Calculated properties

When the water-solvated [Pb(CH2N5)2(H2O)3] complex (roughly square pyramidal, singlet, ligand bound by 2 ring N; ligand, in any protonation state: 5-aminotetrazolate) is calculated with B3LYP-D4/C-PCM with no outer waters, the highest harmonic wavenumber is 3814 cm-1.

We ran B3LYP-D4/C-PCM with no outer waters on the water-solvated [Hf(C9H6NO)(OH)3(H2O)] complex (distorted octahedral, singlet, ligand bound by 1 phenolic O and 1 ring N; ligand, in any protonation state: 8-hydroxyquinolinate) and found that its highest harmonic wavenumber is 3858 cm-1.

When [Ti(C5H7O2)2(H2O)2]²⁺(aq) (octahedral, singlet, ligand bound by 4 carbonyl O; ligand, in any protonation state: acetylacetonate) is calculated with B3LYP-D4/C-PCM with no outer waters, the highest harmonic wavenumber is 3799 cm-1.

When aqueous [Cr(C2H3O2)(OH)(H2O)4]⁺ (octahedral, quartet, ligand bound by 1 carboxyl O; ligand, in any protonation state: acetate) is calculated with B3LYP-D4/C-PCM with no outer waters, the highest harmonic wavenumber is 3810 cm-1.